Calculated properties

Q: What does DFT-r2SCAN give for ZnAg2Rb2 (Immm, #71)?
A: The mass density is 4.80 g/cc, the E_compound − E_competing phases is 105 meV atom⁻¹, the cohesive energy is 1.66 eV atom⁻¹ and the Fermi-level density of states is 0.46 per eV per atom.

Task: estimate the r2SCAN+rVV10, for the best-conducting or the mean polarisation result for Sn2CuLi2 (I41/amd, #141) (remark: above a zero of ε1 at 1.73 eV that is too damped to count).
Answer: lowest plasmon energy for the most conductive or the average polarisation 13.43 eV

Q: What does r2SCAN+U+rVV10 give for cubic BAs (F-43m)?
A: The mass density is 5.23 g/cc and the E_compound − E_competing phases is 7 meV atom⁻¹.
In the lab, it shows a density of 5.22 g/cm³ (zincblende, 300 K).

Task: estimate the DFT-r2SCAN result for RbBSe3 (P21/c, #14).
Answer: κL along the highest-κ direction at 300 K (r2SCAN, BTE) 0.86 W/m-K